Calculated properties

hexagonal Sc2O2S(0001) contacted by cubic LaZn(111) by r²SCAN+rVV10 with HSE06 band edges (remark: this method failed a lab check: a barrier's change between two metals on one substrate) → electron barrier 0.47 eV, hole barrier 2.77 eV
O impurity on the As site at the Ag(110)/GaAs(110) interface, impurity sheet density 2.2×10¹⁴ cm⁻² by DFT (r2SCAN) (remark: an idealized interface; this method failed its lab check on Si and Ge) → electron barrier 0.50 eV, hole barrier 0.46 eV
cubic La2O3(110) contacted by cubic ZrIr3(110) by r²SCAN+rVV10 with HSE06 band edges (remark: this method failed a lab check: a barrier's change between two metals on one substrate) → electron barrier 1.25 eV, hole barrier 3.66 eV
RhPb on ZnO(0001) by r²SCAN with HSE06 band edges (remark: this method failed its lab check) → electron barrier -0.85 eV, hole barrier 3.35 eV
a-HfO2/In2AsP interface by r²SCAN with hybrid band edges (remark: a learned potential made the glass; this method failed its lab check) → electron barrier 2.99 eV, hole barrier 2.499 eV
orthorhombic ScAlN2(100) [wurtzite (11-20)] contacted by TaN(10-10) [P-62m] by r²SCAN+rVV10 with HSE06 band edges (remark: this method failed a lab check: a barrier's change between two metals on one substrate) → electron barrier 1.46 eV, hole barrier 2.75 eV
NbC/InAlAs2(001) contact by r²SCAN with HSE06 band edges (remark: this method failed a lab check: a barrier's change between two contacts on one III–V crystal; this method failed a lab check: a barrier's change between two nitrides or other such compounds on Si or Ge) → electron barrier 0.66 eV, hole barrier 0.70 eV
cubic Rb2TeCl6(111) contacted by monoclinic TaSe3(10-1) by r²SCAN+rVV10 with HSE06 band edges (remark: this method failed a lab check: a barrier's change between two metals on one substrate) → electron barrier 1.77 eV, hole barrier 1.31 eV
monolayer InSe on NiAl(110) by r²SCAN+rVV10 with HSE06 band edges (remark: this method failed a lab check: a barrier's change between two contacts, against spectra) → electron barrier 0.491 eV, hole barrier 1.921 eV
Ca on AlN(0001) by r²SCAN with HSE06 band edges (remark: this method failed its lab check) → electron barrier 2.46 eV, hole barrier 3.15 eV
monolayer SnSe/Sb(01-12) interface by r²SCAN+rVV10 with HSE06 band edges (remark: this method failed a lab check: a barrier's change between two contacts, against spectra) → electron barrier 0.849 eV, hole barrier 0.696 eV
Yb/Si(110) contact by r²SCAN with HSE06 band edges → electron barrier 0.45 eV, hole barrier 0.67 eV [experiment: Yb on Si: Schottky barrier for holes = 0.64 eV ((100) face, p-type, polycrystalline contact, I-V)]
Im-3m Nb(110) on I41/amd HfSiO4(110) by r²SCAN+rVV10 with HSE06 band edges (remark: this method failed a lab check: a barrier's change between two metals on one substrate) → electron barrier 1.95 eV, hole barrier 5.34 eV
RhPb2/SiGe(100) contact by r²SCAN with HSE06 band edges (remark: this method failed its lab check) → electron barrier 0.82 eV, hole barrier 0.21 eV
V3B2/Ge(100) contact by r²SCAN with HSE06 band edges (remark: this method failed its lab check) → electron barrier 0.54 eV, hole barrier 0.11 eV
ZrGa2 on AlGaSb2(110) by r²SCAN with HSE06 band edges (remark: this method failed its lab check) → electron barrier 0.44 eV, hole barrier 0.41 eV